Calculated properties

1. Ru(0001)-p(2×2)-O (θ = 1/4, hcp sites), surface Ru atom (bonded to O and 9 Ru, and to C of the adsorbate; 1.1 Å below the adsorbate-free surface's top heavy atom) beside the adsorbed product of the step Pt(MeCp)Me3 → C9H15Pt* + H* (Pt(MeCp)Me3 dissociates at a C-H bond of the ring's methyl), coverage 0.99 per nm²: PBEsol ΔSCF on r2SCAN+rVV10 geometries (remark: its lab check passed, but had no case like this; the product may have lower forms) Ru 3d5/2 XPS peak position on a Fermi-referenced binding-energy scale calibrated with one measured line 280.12 eV, Ru 3d5/2 core-level shift with respect to the substrate line 0.12 eV